Within r²SCAN, ordered Sr0.5Ca0.5H2 (space group Pnma, no. 62) is found to have a Ca quadrupolar coupling magnitude of 1.90 MHz and a highest zero-field quadrupole resonance frequency of the Ca nuclei of 0.399 MHz.

Ti4InBiN2 (titanium indium bismuth nitride) (space group P-6m2, no. 187) was studied in r²SCAN, where its elastic stiffness C11 equals 245 GPa, its elastic stiffness C12 equals 109 GPa, its elastic stiffness C13 equals 74.2 GPa, its elastic stiffness C33 equals 229 GPa and its elastic stiffness C44 equals 67.7 GPa.

Within r2SCAN+rVV10, NiSe5 (nickel selenide) (space group Cmmm, no. 65) is found to have a net magnetic moment μ of 0.0 μ_B/atom.

the La-Ir-Pt compound La8Ir3Pt2 (space group P-1, no. 2) was studied in r²SCAN, where its product of resistivity and electron mean free path along the least favourable axis equals 37.2 ×10⁻¹⁶ Ω m².